compound & system & theory & remark & net growth per cycle of nitrogen at a deposition temperature of 100 °C [atoms/nm²] & net growth per cycle of tantalum at a deposition temperature of 100 °C [atoms/nm²] \\
\hline
thermal ALD of TaN on N-terminated ε-TaN(10-11) from Ta(N(CH3)2)5, then (CH3)2NNH2 & doses: 10 Pa for 2 s then 100 Pa for 10 s, with 5 s purges & a mean-field microkinetic model on r2SCAN+rVV10//rev-vdW-DF2 (worse than guessing on published processes) & this model missed its lab check; the model lacks some of a nitride's states, so a lack of growth may be false; the model has no sink for the precursor's carbon, so any that stays limits growth; no growth of TaN; that may be false, as this functional puts deposition too far uphill & 0.00 & 0.00 \\